DFT results

- AlGa5P6 (Cm): GFN1-xTB (tight binding) cell volume per atom 22.3 Å3/atom
- vacancy-ordered double perovskite cesium hexachlorostannate(IV): PBE bulk elastic modulus 8 GPa
- monoclinic GaAlAs₂ (Cm), -0.8% uniaxial strain along [100]: MACE-MPA-0+D3(BJ) (machine-learned potential) cell volume per atom 22.7 Å3/atom
- orthorhombic LiCaAlP₂ (Pmmm), -0.75% biaxial strain in the (001) plane: PBE cell volume per atom 24.1 Å3/atom